[HSE06-D3(BJ)//r2SCAN+rVV10 with a CCSD(T) cluster correction] SiO2(101) (α-cristobalite, 4.9 Cl/nm²), etch step (*O)SiCl3 + HCl(g) → *OH + SiCl4(g) (HCl breaking the last Si-O back bond; once the site has reacted with 2 HCl), in-plane cell area of 1.63 nm² (remark: not checked against measurements): adsorption energy ΔE_ads of the unreacted species (more negative = more strongly bound) = -0.22 eV, energy of the separated products relative to the separated reactants = 0.64 eV, ΔE_rxn from isolated reactants to adsorbed products (before desorption) = 0.16 eV, E_des of the gaseous product = 0.48 eV